## ordered Mg$_{0.5}$Zn$_{0.5}$O in P3m1, ordered, space group P3m1, 33% unlike pairs
SCAN results
remark: doubtful: it includes the strain energy of another functional's geometry
formation energy from the elements: -2.30 eV atom⁻¹

## Al2 C3 Zr5 in R$\bar{3}$m
PET-MAD-S 1.6 (machine-learned potential) results
bulk modulus B: 128 GPa

## As2 In3 N1 in Imm2, +3% equibiaxial strain in (001)
DFT (PBEsol) results
a-axis lattice constant: 4.141 Å
lattice constant b: 12.59 Å
unit-cell parameter c: 5.422 Å
crystal density: 5.972 g/cc
average distance from each atom to its closest neighbor: 2.338 Å
shortest As nearest-neighbour distance: 2.612 Å

## thallium iodide, sheet, strained +0.5% along both in-plane axes
DFT (PBE) results
E$_{vac}$ − E$_{CBM}$: 2.62 eV

## Al2 Ru1 in I4/mmm, +1% equibiaxial strain in (001)
DFT (PBEsol) results
minimum optical phonon frequency ω$_{min}$ at the Γ point (imaginary modes negative): 249.2 1/cm

## Al2 Mn3 O8 V1 in C2/m
PBE+U results
mean atomic volume: 11.0 Å^3/atom

## Nb1 O6 Sn1 Sr2 in I4/m
DFT (PBEsol) results
near-Fermi-level density of states (DOS, window half-width ≈ 0.2 eV): 0.186 states/eV per atom

## thallium monotelluride in I4/mcm, -1% equibiaxial strain in (100)
DFT (PBE) results
unit-cell parameter c: 6.138 Å
crystal density: 8.131 g/cc
average distance from each atom to its closest neighbor: 3.284 Å
shortest Tl nearest-neighbour distance: 3.503 Å
maximum first-shell Tl–neighbour separation r$_{max}$: 3.825 Å
strain perpendicular to the (100) plane: 1.068 %
lab value: unstrained TlTe (body-centred tetragonal, I4/mcm): a = 12.95, c = 6.175 Å; unstrained TlTe (tetragonal, I4/mcm): density = 8.42 g/cm³